Calculated properties

According to r2SCAN+rVV10, Ba2SnI6 [C2/m] (on the lattice of Sr2SnI6) (remark: without LO-TO splitting) has a highest zone-center phonon frequency of 130 cm⁻¹.
According to DFT-HSE06, Au3Cu [I4/mmm] has a density of states within about 0.2 eV of the Fermi level of 0.213 states/eV per atom and a mean Fermi velocity of 14.17 10⁵ m/s.
According to MACE-MPA-0 (machine-learned potential), TaNi6Al [P4/mmm] has a shear modulus (Hill average) of 101.2 GPa, a Young's modulus (Hill average) of 259.7 GPa, an elastic constant C11 of 297.0 GPa, an elastic constant C12 of 149.0 GPa, an elastic constant C13 of 158.9 GPa and an elastic constant C33 of 266.3 GPa.
At the PET-OMAD-S (machine-learned potential) level, chalcopyrite MgSiN$_2$ (+2% (001) biaxial strain) shows a volume of 10.7 Å³ per atom.